Calculated properties

formula & space group & theory & result \\
\hline
Ac3ScP2N6 & P-3m1 & r2SCAN & calculated lowest direct bandgap 1.53 eV; calculated band-gap energy (incl. SOC) 1.36 eV \\
Sc4PbC2Bi & P-6m2 & r2SCAN & interband imaginary permittivity ε″ at 3 eV 10; interband imaginary permittivity ε″ at 5 eV 8.3 \\